Crystal	System	Functional	Remark	Result
reaction Sc(MeCp)2* → Sc(cyclo[C(CH2)CHCHCHCH])(MeCp)* + H* on Sc/Si-terminated ScSi(010) (axes c < a < b)	-	RPBE//rev-vdW-DF2	this method puts whole depositions too far uphill	ΔE_rxn (species adsorbed separately) 0.23 eV
reaction SiH2I2* → SiHI2* + H* on Si-terminated MnP-type RhSi(011) (axes b < a < c) precovered with 4.4 PF3 per nm²	simulation cell of 1.58 nm² in the surface plane	optB88-vdW//rev-vdW-DF2	not checked against measurements	ΔE_rxn (species adsorbed separately) -0.08 eV
the reaction Ni(tmeda)Cl2* + Al(CH3)2* → Ni(tmeda)Cl* + Al(CH3)2Cl* on Al-terminated NiAl(100)	tmeda: tetramethylethylenediamine	r2SCAN+rVV10//rev-vdW-DF2	this method puts whole depositions too far uphill	ΔE_rxn (species adsorbed separately) -0.07 eV
β-ZrF4(100) with one added ZrF4 unit	ligand transfer F* + Sn(acac)2 → acac* + SnF(acac), which hands acac to the added Zr atom (originally bonded to 6 F), 1.54 nm² cell	RPBE//r2SCAN+rVV10	not checked against measurements; the product has a lower form	reaction energy at infinite separation of both reactants and products 0.16 eV
Si0.5Ge0.5(100)-2×1 with one H saturating the dangling bond of each dimer atom	etch step (*Ge)(*Si)Si(OH)2 + H2O(g) + H2O(g) → (*Ge)Si(OH)3 + *SiH + H2O(g) (H2O breaking the Si-Si back bond, with a second H2O as the proton's relay; once the site has reacted with 1 H2O), reacting Si with initial Si–O 1.64, 1.65 Å, Si–Si 2.36 Å and Si–Ge 2.41 Å, 2.36 Å bond cleaved, 1.22 nm² supercell	rev-vdW-DF2//r2SCAN+rVV10	not checked against measurements; one random arrangement of the alloy; other bonds change too	energy of reaction for infinitely separated reactants and products -0.72 eV; reaction energy from separated reactants to adsorbed products -1.95 eV; E_des of the gaseous product 1.23 eV
amorphous GeSe2	reaction Ge-Se + HCl → Ge-Cl + H-Se of one molecule with one Ge-Se bond, at one 2.44 Å bond picked for a low transition state, with the attacked Ge bonded to 2 Se, and the leaving Se to 2 Ge at an angle of 94° to the bond	r2SCAN on r2SCAN+rVV10 geometries	the same calculation in r2SCAN+rVV10 missed its lab check on reaction energies; a learned potential made the glass; the attacked bond doesn't fully break	ΔE_rxn (vs. free molecule + empty glass, negative = favourable) 0.15 eV
the reaction Al(N(CH3)2)* + H* → Al* + HN(CH3)2* on Al-terminated Ni2Al3(10-11)	-	optB88-vdW//rev-vdW-DF2	this method puts whole depositions too far uphill	ΔE_rxn (species adsorbed separately) 0.21 eV
amorphous La2Si2O7	reaction La-O + CH3OH → La-OCH3 + H-O of one molecule with one La-O bond, at one 2.16 Å bond picked for a low transition state and for a low product, with the attacked La bonded to 6 O, and the leaving O to 3 La at angles of 127° and 138° to the bond	r2SCAN+rVV10	this method missed its lab check on reaction energies; a learned potential made the glass; other bonds change too; the search is unsure in glasses with a metal; the attacked bond doesn't fully break	ΔE_rxn (vs. free molecule + empty glass, negative = favourable) -1.16 eV
the reaction N2H4* → NH2NH* + H* on Mo(321) precovered with 1.8 acac per nm²	1.67 nm² cell, acac: acetylacetonate	RPBE//rev-vdW-DF2	not checked against measurements; the layer has a lower arrangement that the search missed	ΔE_rxn (species adsorbed separately) -0.61 eV
the reaction CH3OH* → CH3O* + H* on Rh(211) precovered with 1.7 acac per nm²	1.78 nm² cell, acac: acetylacetonate	RPBE//rev-vdW-DF2	not checked against measurements	ΔE_rxn (species adsorbed separately) -0.15 eV
the reaction Co(CH3C(O)CC(CH3)O)(acac)2* → Co(acac)2* + CH3C(O)CC(CH3)O* on Co/Si-terminated CoSi2(110)	acac: acetylacetonate	r2SCAN+rVV10//rev-vdW-DF2	this method puts whole depositions too far uphill; the surface itself rearranges	ΔE_rxn (species adsorbed separately) -0.52 eV
cyclo[C(CC)CCHCHCH]* ⟶ CCHCHCHCCC* on RuAl(110) with mixed Al/Ru termination	-	RPBE//rev-vdW-DF2	not checked against measurements	ΔE_rxn (species adsorbed separately) -0.07 eV
Si28B6P4O75 model of BPSG with three B and two P for every 14 Si	reaction P-O + H2S → P-SH + H-O of one molecule with one P-O bond, attack on P in one PO4 unit, breaking a representative 1.57 Å bond to the O that bridges 1 P and 1 Si at 123°	r2SCAN+rVV10	this method missed its lab check on reaction energies; the glass is a bond-switching model	ΔE_rxn (vs. free molecule + empty glass, negative = favourable) 0.60 eV
otherwise H-capped (2×2) InN(0001) bearing adatoms of nitrogen	reaction OH* + H* → H2O(g) (recombinative desorption) at an adatom and the nearest rest atom (N-H and In-OH), 1.30 nm² slab cell	HSE06-D3(BJ)//r2SCAN+rVV10	not checked against measurements; a structure isn't fully relaxed	ΔE to the non-interacting products (reaction energy) 3.20 eV; desorption energy of the volatile product 0.78 eV
α-quartz SiO2(0001) at a coverage of 9.7 F nm⁻²	etch step (*O)SiF3 + *Si-F → *O-*Si + SiF4(g) (SiF4 leaving, with a neighbour's F; once the site has reacted with 1 HF), periodic slab with a lateral area of 1.44 nm²	r2SCAN+rVV10	not checked against measurements	ΔE_r with products still adsorbed 2.37 eV
zinc-blende-structure ZnS(110), clean	etch step (*F)(*S)(*SH)ZnF → the surface without it + ZnF2(g) (ZnF2 leaving; once the site has reacted with 2 HF), lateral cell area of 1.22 nm²	rev-vdW-DF2//r2SCAN+rVV10	not checked against measurements	reaction energy with the separated products as the final state 1.23 eV